Simulation summary

With r²SCAN, we obtain for the (111) surface of cubic BaLaRh₄ [F-43m] (top layer half a layer of Rh, then Ba) a work function of 2.05 eV.
Calculations on the (111) surface of cubic Co₂TiSi [Fm-3m] (top layer Co, then Si) with r²SCAN yield a work function of 3.80 eV.
Calculations on the (0001) surface of rhombohedral Ca₂RhZn₃ [R-3m] (top layer half a layer of Rh, then Ca) with r²SCAN yield a work function of 2.60 eV.
With r²SCAN, we obtain for the (10-1) surface of monoclinic Ti₃CO₃ [P2₁/m] (top layer O, then O and 3 Ti) a work function of 4.20 eV.
With r²SCAN, we obtain for the (111) surface of B2 RhGa (top layer half a layer of Ga, then Rh) a work function of 4.43 eV.
Calculations on the (10-11) surface of hexagonal FeGe (top layer 2 Fe, then Ge) with r²SCAN yield a work function of 4.01 eV.
Calculations on the (10-10) surface of hexagonal IrAl₃ [P6₃/mmc] (top layer half a layer of Al, then IrAl₂) with r²SCAN yield a work function of 3.73 eV.
With r²SCAN, we obtain for the (10-11) surface of 2H-AgNiO2 [P63/mmc] (ending in O over Ag (out of AgO), Ni, O (out of AgO) and O) a work function of 5.62 eV.
Calculations on the (001) surface of SmPtSn [Pnma] (ending in Sm over PtSn) with r²SCAN yield a work function of 3.14 eV.
Calculations on the (101) surface of TiIrPtAl [I-4m2] (ending in half a plane of Pt over Ti) with r²SCAN yield a work function of 4.18 eV.
With r²SCAN, we obtain for the (001) surface of monoclinic ordered Hf₀.₇₅Ti₀.₂₅Si [Pm] (top layer Ti, then Si) a work function of 2.98 eV.
With r²SCAN, we obtain for the (103) surface of tetragonal LuCoC [P4₂/mmc] (top layer 0.5 C (out of CoC₂), then half a layer of Co and Lu) a work function of 4.34 eV.
Calculations on the (103) surface of orthorhombic ZrNb₂C₃ [Immm] (top layer ZrNb₂C₃, then ZrNb₂C₃) with r²SCAN yield a work function of 3.40 eV.
With r²SCAN, we obtain for the (0001) surface of rhombohedral Sr₅Al₉ [R-3m] (top layer Sr, then Al) a work function of 2.26 eV.
With r²SCAN, we obtain for the (101) surface of tetragonal YRh₄ZnIn₂ [P4/mmm] (top layer Rh, then 2 In) a work function of 4.57 eV.
With r²SCAN, we obtain for the (001) surface of HfZrAs2Te2 [Imm2] (ending in Te over Zr) a work function of 5.55 eV.
With r²SCAN, we obtain for the (001) surface of tetragonal HfV₂ [I4₁22] (top layer 2 V, then Hf) a work function of 3.75 eV.
Calculations on the (001) surface of tetragonal GdRu₂P₂ [I4/mmm] (top layer Gd, then P) with r²SCAN yield a work function of 2.84 eV.
With r²SCAN, we obtain for the (112) surface of tetragonal LaAu₃Si [I4mm] (top layer Au, then LaAu₂) a work function of 3.82 eV.
With r²SCAN, we obtain for the (001) surface of tetragonal Mo₃Si₄ [I4/mmm] (top layer Si, then Mo) a work function of 4.50 eV.
With r²SCAN, we obtain for the (10-10) surface of trigonal LaYPd₂As₂ [P-3m1] (top layer PdAs, then LaY) a work function of 3.99 eV.
With r²SCAN, we obtain for the (001) surface of La2RhAu [Amm2] (ending in La over Rh) a work function of 2.49 eV.
With r²SCAN, we obtain for the (001) surface of tetragonal Ag₆GeO₄(SO₄) [I4₁/amd] (top layer 2 O, then 2 O and Ag) a work function of 7.20 eV.
Calculations on the (102) surface of orthorhombic Sn₂Te₃ [Pnma] (top layer Te, then Sn) with r2SCAN+rVV10 yield a work function of 4.79 eV.
With r²SCAN, we obtain for the (11-21) surface of hexagonal YbPdPb [P-62m] (top layer 2 Pd, then 2 Yb) a work function of 3.55 eV.
Calculations on the (100) surface of C15 NbCr₂ (top layer Nb, then 2 Cr) with r²SCAN yield a work function of 3.90 eV.
Calculations on the (100) surface of tetragonal SrPt₂Ge₂ [P4/nmm] (top layer SrPt₂Ge₂, then SrPt₂Ge₂) with r²SCAN yield a work function of 3.84 eV.
Calculations on the (0001) surface of Ti6Pb2O [P-3m1] (ending in Pb over 3 Ti) with r²SCAN yield a work function of 4.10 eV.
Calculations on the (10-11) surface of hexagonal RuB [P-6m2] (top layer half a layer of B, then Ru) with r²SCAN yield a work function of 4.85 eV.
With r²SCAN, we obtain for the (100) surface of monoclinic Y₅Al₄ [C2/m] (top layer Y, then Al) a work function of 2.66 eV.
Calculations on the (100) surface of orthorhombic La₂Mg₄PtAg [Amm2] (top layer Mg, then Mg and LaPt) with r²SCAN yield a work function of 3.43 eV.
Calculations on the (121) surface of Magnéli phase Ti₅O₉ (top layer half a layer of O, then half a layer of O and O) with r²SCAN yield a work function of 4.40 eV.